DFT results

Task: estimate the PBEsol result for hexagonal ScAl2N3 [P6_3mc, #186].
Answer: lowest optical phonon at the zone centre (negative if imaginary) 76.29 cm⁻¹, mean electronic relative permittivity 5.550, long-wavelength refractive index (mean over directions) 2.356 and birefringence (extraordinary less ordinary index) -0.003

Task: estimate the LDA result for Fe2Co3Cu3 [P4mm].
Answer: density of states within about 0.2 eV of the Fermi level 0.842 states/eV per atom, spin polarisation near the Fermi level -51.19 % and largest spin moment on one atom 2.551 μB

Q: What does PBE give for Ag3Cu3Sn2 [Pm]?
A: The shortest distance from Ag to its first shell of neighbours is 2.734 Å and the longest distance from Ag to its first shell of neighbours is 3.323 Å.

Task: estimate the EAM (force field) result for trigonal FeCoCu [P3m1, #156].
Answer: bulk modulus 142 GPa

Task: estimate the PET-OMAD-S (machine-learned potential) result for BiBPAs [R3m].
Answer: energy of formation 0.29 eV/atom

Task: estimate the PBEsol result for cubic ordered Na2Mo0.5W0.5O4 [F-43m, #216] (under uniaxial strain of +2.4% in the [110] direction) (remark: doubtful).
Answer: mean electron mass 7.31 m_e

Task: estimate the PET-OMat-S+D3(BJ) (machine-learned potential) result for rhombohedral Cd2AsBr [R3m, #160].
Answer: volume 30.9 Å³/atom

Q: What does LDA give for monoclinic CuVP2S6 [C2, #5]?
A: The net moment is 0.20 μB/atom.

Task: estimate the AM05 result for hexagonal ordered Li3P0.5As0.5 [P-6m2, #187] ((10-10)-plane biaxial strain: +4.5%).
Answer: volume 16.8 Å³/atom

Task: estimate the LDA result for Ag2MnSi [Fm-3m].
Answer: density of states within about 0.2 eV of the Fermi level 0.381 states/eV per atom, mean Fermi velocity 6.022 10⁵ m/s, spin polarisation near the Fermi level -29.92 % and largest spin moment on one atom 3.560 μB

Task: estimate the PBEsol result for tetragonal HfZrTiGeO8 [I-4, #82] (under uniaxial strain of -1.5% in the [001] direction).
Answer: volume 10.4 Å³/atom

Q: What does PBE give for tetragonal W2Al [P4_2/mnm, #136]?
A: The density of states within about 0.4 eV of the Fermi level is 0.529 states/eV per atom, the shear modulus (Hill average) is 122.2 GPa, the Young's modulus (Hill average) is 312.5 GPa, the elastic constant C11 is 418.9 GPa, the elastic constant C12 is 173.4 GPa and the elastic constant C13 is 112.5 GPa.

Task: estimate the PBEsol result for rhombohedral Al2Se3 (aluminum selenide) [R3, #146] (remark: doubtful).
Answer: mean electronic relative permittivity 6.561 and long-wavelength refractive index (mean over directions) 2.561

Q: What does PBE+D3(BJ) give for HfPtS4 [P2/m] (remark: without LO-TO splitting)?
A: The top optical phonon is 347 cm-1.

Q: What does r2SCAN give for orthorhombic Fe3Pt2Ni3 [Pmmm, #47] ((010)-plane biaxial strain: +1%)?
A: The density of states within about 0.2 eV of the Fermi level is 0.512 states/eV per atom, the spin polarisation near the Fermi level is -42.60 % and the largest spin moment on one atom is 3.200 μB.

Q: What does LDA give for beta-copper(I) chloride?
A: The hole mass (harmonic mean over directions) is 0.735 m_e.
Measurements on CuCl (F-43m) find a hole mass of 2 m_e.